{"formula": "Rh5GaSn2", "sg": "Pbam", "xc": "r2SCAN meta-GGA", "plasma frequency [eV]": 2.30, "rms Fermi velocity [×10⁵ m/s]": 2.16, "resistivity times mean free path [×10⁻¹⁶ Ω m²]": 22.0, "lowest plasma frequency [eV]": 2.04, "highest plasma frequency [eV]": 2.68, "resistivity times mean free path along best axis [×10⁻¹⁶ Ω m²]": 17.2}
{"formula": "Ba2Mg2Ga", "sg": "C2/c", "xc": "r2SCAN meta-GGA", "plasma frequency [eV]": 1.90, "rms Fermi velocity [×10⁵ m/s]": 2.92, "resistivity times mean free path [×10⁻¹⁶ Ω m²]": 43.0, "lowest plasma frequency [eV]": 1.41, "highest plasma frequency [eV]": 2.35, "resistivity times mean free path along best axis [×10⁻¹⁶ Ω m²]": 30.6}
{"formula": "V2Pd9Zn", "sg": "P4/mmm", "xc": "r2SCAN meta-GGA", "plasma frequency [eV]": 3.36, "rms Fermi velocity [×10⁵ m/s]": 2.74, "resistivity times mean free path [×10⁻¹⁶ Ω m²]": 13.2, "lowest plasma frequency [eV]": 1.88, "highest plasma frequency [eV]": 3.90, "resistivity times mean free path along best axis [×10⁻¹⁶ Ω m²]": 10.2}
{"formula": "CoIrPt6", "sg": "I4/mmm", "xc": "r2SCAN meta-GGA", "plasma frequency [eV]": 4.55, "rms Fermi velocity [×10⁵ m/s]": 3.96, "resistivity times mean free path [×10⁻¹⁶ Ω m²]": 10.4, "lowest plasma frequency [eV]": 2.43, "highest plasma frequency [eV]": 5.30, "resistivity times mean free path along best axis [×10⁻¹⁶ Ω m²]": 7.90}
{"formula": "Hf2Co3Zn2", "sg": "C2/m", "xc": "r2SCAN meta-GGA", "plasma frequency [eV]": 3.11, "rms Fermi velocity [×10⁵ m/s]": 4.67, "resistivity times mean free path [×10⁻¹⁶ Ω m²]": 27.3, "lowest plasma frequency [eV]": 2.85, "highest plasma frequency [eV]": 3.39, "resistivity times mean free path along best axis [×10⁻¹⁶ Ω m²]": 24.3}
{"formula": "Ti4Ru3Pd", "sg": "Pmmm", "xc": "r2SCAN meta-GGA", "plasma frequency [eV]": 3.63, "rms Fermi velocity [×10⁵ m/s]": 3.08, "resistivity times mean free path [×10⁻¹⁶ Ω m²]": 13.3, "lowest plasma frequency [eV]": 2.44, "highest plasma frequency [eV]": 4.14, "resistivity times mean free path along best axis [×10⁻¹⁶ Ω m²]": 10.1}
{"formula": "La3Pd2Al4", "sg": "C2/m", "xc": "r2SCAN meta-GGA", "plasma frequency [eV]": 2.45, "rms Fermi velocity [×10⁵ m/s]": 3.64, "resistivity times mean free path [×10⁻¹⁶ Ω m²]": 31.8, "lowest plasma frequency [eV]": 1.84, "highest plasma frequency [eV]": 3.17, "resistivity times mean free path along best axis [×10⁻¹⁶ Ω m²]": 20.3}
{"formula": "Ni2Pd3Au", "sg": "P4/mmm", "xc": "r2SCAN meta-GGA", "plasma frequency [eV]": 5.88, "rms Fermi velocity [×10⁵ m/s]": 4.41, "resistivity times mean free path [×10⁻¹⁶ Ω m²]": 8.66, "lowest plasma frequency [eV]": 5.34, "highest plasma frequency [eV]": 6.14, "resistivity times mean free path along best axis [×10⁻¹⁶ Ω m²]": 7.71}
{"formula": "Pd7Ag4Au", "sg": "P-1", "xc": "r2SCAN meta-GGA", "plasma frequency [eV]": 3.57, "rms Fermi velocity [×10⁵ m/s]": 3.37, "resistivity times mean free path [×10⁻¹⁶ Ω m²]": 16.1, "lowest plasma frequency [eV]": 3.15, "highest plasma frequency [eV]": 4.06, "resistivity times mean free path along best axis [×10⁻¹⁶ Ω m²]": 14.3}
{"formula": "Ba3Cu", "sg": "P4/mmm", "xc": "r2SCAN meta-GGA", "plasma frequency [eV]": 2.68, "rms Fermi velocity [×10⁵ m/s]": 4.33, "resistivity times mean free path [×10⁻¹⁶ Ω m²]": 30.7, "lowest plasma frequency [eV]": 2.24, "highest plasma frequency [eV]": 2.87, "resistivity times mean free path along best axis [×10⁻¹⁶ Ω m²]": 26.5}
{"formula": "Ca3MgNi14", "sg": "R3m", "xc": "r2SCAN meta-GGA", "plasma frequency [eV]": 3.02, "rms Fermi velocity [×10⁵ m/s]": 2.60, "resistivity times mean free path [×10⁻¹⁶ Ω m²]": 16.2, "lowest plasma frequency [eV]": 2.36, "highest plasma frequency [eV]": 3.31, "resistivity times mean free path along best axis [×10⁻¹⁶ Ω m²]": 14.2}
{"formula": "Ca2Pt3AlGe4", "sg": "P-4m2", "xc": "r2SCAN meta-GGA", "plasma frequency [eV]": 5.01, "rms Fermi velocity [×10⁵ m/s]": 6.80, "resistivity times mean free path [×10⁻¹⁶ Ω m²]": 14.1, "lowest plasma frequency [eV]": 3.85, "highest plasma frequency [eV]": 5.51, "resistivity times mean free path along best axis [×10⁻¹⁶ Ω m²]": 12.0}